{"compound": "Si(111), with one H on each top Si atom", "system": "etch step (*Si)2SiF2 + HF(g) + HF(g) → (*Si)SiF3 + *SiH + HF(g) (HF breaking the Si-Si back bond, with a second HF as the proton's relay; once the site has reacted with 1 HF), 1.15 nm² cell", "method": "transition-state theory on HSE06-D3(BJ)//r2SCAN+rVV10", "remark": "r2SCAN+rVV10 missed its lab check on barriers", "log10 of the surface reaction rate constant in s⁻¹ at 25 °C, from the adsorbed state": -12.5, "log10 of the surface reaction rate constant in s⁻¹ at 250 °C, from the adsorbed state": -1.9, "log10 of the surface reaction rate constant in s⁻¹ at 600 °C, from the adsorbed state": 3.8}
{"compound": "HBr* → Br* + H* on Br-precovered Mo(110) (6.2 Br atoms/nm²)", "system": "1.12 nm² cell", "method": "harmonic transition-state theory on optB88-vdW//rev-vdW-DF2", "remark": "the same calculation in rev-vdW-DF2 missed its lab check on clean surfaces' barriers; any barrier to entering the layer is left out; the saddle is mainly another motion than the bond's breaking", "log10 γ (reaction probability per gas-phase collision with the surface, no blocking by the layer, 300 °C)": 0.0}
{"compound": "the aqueous cleavage of the Si-H bond of Si(OSiH3)(SiH3)(OH)-H (a cluster model of silicon with oxygen) by water", "system": "3 further explicit waters, in pure water, associative path", "method": "B3LYP-D4/C-PCM", "remark": "this method missed its lab check", "free energy rise between the two structures that determine the ωB97M-V barrier (25 °C) [kJ mol⁻¹]": 99.6}
{"compound": "isolated system of one neutral oxygen atom and one neutral vanadium atom", "system": "lowest electronic state found", "method": "scalar-relativistic r2SCAN", "highest occupied orbital eigenvalue ε_H at 0.4 Å [eV]": -3.12, "highest occupied orbital eigenvalue ε_H at 0.45 Å [eV]": -3.15, "highest occupied orbital eigenvalue ε_H at 0.5 Å [eV]": -3.16, "highest occupied orbital eigenvalue ε_H at 0.6 Å [eV]": -3.08, "highest occupied orbital eigenvalue ε_H at 0.7 Å [eV]": -2.94, "highest occupied orbital eigenvalue ε_H at 0.8 Å [eV]": -2.99}
{"compound": "zinc-blende SiGe", "space_group": "F-43m", "system": "vacancy of Ge next to interstitial F, an ordered alloy, charge -2, spin 1/2, about Cs symmetry, nucleus: Ge with 3 Si at 2.39 to 2.45 Å, with the most spin, mean of 2 alike", "method": "DD-PBE0 on HSE06 geometries", "remark": "the isotropic part lacks core polarization", "⁷³Ge isotropic HF parameter a [MHz]": -187, "uniaxial part (A∥ − A_iso)/2 of the Ge-73 hyperfine tensor [MHz]": -7.96}
{"compound": "gas-phase dissociation Sc(OMe)⁺ → Sc + OCH3⁺ (rearranged)", "method": "ωB97M-V//ωB97X-D3(BJ)", "remark": "not checked against measurements; unsure, as CCSD(T) disagrees", "dissociation energy (T = 0 K) [eV]": 5.40}
{"compound": "isolated system of one neutral chlorine atom and one neutral rhenium atom", "system": "lowest electronic state found, spin-unrestricted", "method": "scalar-relativistic LDA", "remark": "unlike r2SCAN's", "twice the total spin projection (2S_z) at 1.4 Å": 0.00, "twice the total spin projection (2S_z) at 1.5 Å": 2}
{"compound": "gaseous SiMe3(NHMe)", "system": "name: trimethyl(methylamino)silane", "method": "ωB97M-V without VV10//ωB97X-D3(BJ)", "remark": "not checked against measurements", "mean static electronic polarizability ⟨α⟩ [Å^3]": 12.7}
{"compound": "the gas-phase dissociative ionization e⁻ + ZnMe(StBu) → Zn(StBu)⁺ + CH3 + 2 e⁻", "method": "ωB97M-V//ωB97X-D3(BJ)", "remark": "not checked against measurements", "thermochemical onset at 0 K [eV]": 10.64}
{"compound": "the aqueous cleavage of the Si-N bond of Si(OH)3-NHSiH3 (a cluster model of silicon nitride) by HF", "system": "3 further explicit waters, etchant at 1 mol/L, associative path", "method": "DLPNO-CCSD(T)/CBS//B3LYP-D4 plus ωB97M-V/SMD solvation", "remark": "this method missed its lab check; the change with temperature is unreliable; ωB97M-V's Si-N barriers are far below those from measured etch rates", "log10 of the Eyring rate constant per bond (s⁻¹) at 80 °C and 1 M etchant": 3.4}
{"compound": "C6* chain scission to CCCC* and C2* on Rh(111)", "system": "chain-C6: a chain of bare carbon atoms", "method": "r2SCAN+rVV10//rev-vdW-DF2", "remark": "not checked against measurements; the slab's lower magnetic state isn't used", "reaction energy at infinite separation of the adsorbed species [eV]": 0.20}
{"compound": "gaseous MoCl2(NH2)⁻", "system": "quintet, anion of: amidodichloromolybdenum", "method": "ωB97M-V//ωB97X-D3(BJ)", "triplet–quintet electronic energy gap, E(triplet) − E(quintet) [eV]": 0.41}